Compound & Symmetry & Case & Functional & Remark & On-site force constant of N (softest direction) [eV/Å²] & On-site force constant of N (intermediate direction) [eV/Å²] & On-site force constant of N (stiffest direction) [eV/Å²] \\
\hline
α-gallium oxide & R-3c, rhombohedral & N dopant on an O site, net charge +5, off-centre N in the optimised geometry, akin to an interstitial with an adjacent vacancy & HSE06 & its small supercell probably lowers the symmetry & 5.7 & 56.3 & 61.4 \\